pristine W(110) slab, band of the C-O stretch of CO bonded to Mo (the 2nd highest in wavenumber of 3 such; one mode per cell) at the reacting site after the step Mo(CO)6 → Mo(CO)5* + CO*, supercell cross-section 1.1 nm² | rev-vdW-DF2 (remark: the product may have lower forms) | mean length of the stretching bonds: 1.151 Å
pristine Ir(111) slab, band of the symmetric C-H stretch of CH3 bonded to N (5 modes per cell) at the reacting site after the step Ti(NMe2)4 → Ti(NMe2)3* + NMe2*, supercell cross-section 1.0 nm² | r²SCAN+rVV10 (remark: the product may have lower forms) | mean length of the stretching bonds: 1.102 Å | Cartesian force constant between the bond's two atoms (along the bond): 27.3 eV/Å²
α-cristobalite SiO2(101) with 4.9 single silanols per nm², band of the Si-O stretch of OH bonded to Si (mixed with the bend of OH bonded to Si; motion of the slab's own bonds; 5 modes per cell) at the reacting site before the step O-H* + InMe3 → O-InMe2* + CH4, 1.6 nm² cell | r²SCAN+rVV10 | mean length of the stretching bonds: 1.630 Å | Cartesian force constant between the bond's two atoms (along the bond): 26.4 eV/Å² | share of the named motion in the band: 51 %
α-Al2O3(0001) (hydroxylated, bridging OH: 15.3 nm⁻²), band of the Al-O stretch of OH bonded to two Al and Hf (one mode per cell) at the reacting site before the step O-HfCl3* + H2O → O-HfCl2(OH)* + HCl (earlier: HfCl4 binds at O-H and loses Cl as HCl), supercell cross-section 1.4 nm² | rev-vdW-DF2 | mean length of the stretching bonds: 1.870 Å
β-Si3N4(10-10) with NH2 and NH coverages of 4.5 and 4.5 nm⁻², band of the antisymmetric Si-N stretch of NH bonded to two Si (one mode per cell) at the reacting site after the step N-H* + SiMe3(NMe2) → N-SiMe3* + HNMe2, supercell cross-section 1.3 nm² | rev-vdW-DF2 (remark: the product may have lower forms) | mean length of the stretching bonds: 1.747 Å
amorphous InGaZnO4 with 6.9 OH per nm², band of the Ga-O stretch of OH bonded to Ga (one mode per cell) at the reacting site before the step O-H* + Si2Cl6 → O-Si(SiCl3)Cl2* + HCl (SiCl3 = trichlorosilyl), 1.2 nm² cell | PBEsol (remark: one small patch, and a learned potential made the glass) | mean length of the stretching bonds: 1.785 Å
hydroxylated monoclinic HfO2(-111), with 2.3 terminal OH and 2.3 bridging OH per nm², band of the Hf-O stretch of O bonded to Hf and Si (one mode per cell) at the reacting site after the step O-H* + SiMe3Cl → O-SiMe3* + HCl, 1.3 nm² cell | rev-vdW-DF2 (remark: the product may have lower forms) | mean length of the stretching bonds: 2.013 Å
pristine Mo(110) slab, band of the antisymmetric Si-F stretch of F bonded to Mo and Si (one mode per cell) at the reacting site before the step F* + SiF3* → SiF4 (earlier: SiF4 dissociates at its bond to F), supercell cross-section 1.1 nm² | r²SCAN+rVV10 | mean length of the stretching bonds: 1.659 Å | Cartesian force constant between the bond's two atoms (along the bond): 18.2 eV/Å²
bare silicon (001) surface with a 2×1 reconstruction, band of the C-Si stretch of SiH3 bonded to C (mixed with the skeletal bend at C bonded to four Si; one mode per cell) at the reacting site after the step SiH4(g) → SiH3* + H* (at the two atoms of one dimer (bare Si and bare C)), supercell cross-section 2.4 nm² | PBEsol (remark: another conformer than in r2SCAN+rVV10; the product may have lower forms) | mean length of the stretching bonds: 1.889 Å
GaN(10-10), clean surface, band of the antisymmetric Ga-N stretch of N bonded to three Ga and Mo (the 3rd highest in wavenumber of 3 such; one mode per cell) at the reacting site after the step MoO2Cl2 → MoO2Cl* + Cl*, supercell cross-section 1.0 nm² | r²SCAN+rVV10 (remark: the product may have lower forms) | mean length of the stretching bonds: 2.024 Å | Cartesian force constant between the bond's two atoms (along the bond): 4.5 eV/Å²
bare Ru(0001), band of the symmetric C-H stretch of CH3 bonded to Al (one mode per cell) at the reacting site after the step AlMe2(OiPr) → AlMe(OiPr)* + Me*, 1.0 nm² cell | PBEsol (remark: the product may have lower forms) | mean length of the stretching bonds: 1.104 Å